Computed values

1. gaseous SiBrI3⁻, doublet, anion of: bromotriiodosilane: ωB97X-D3(BJ) max. bond angle I-Si-I 145 degrees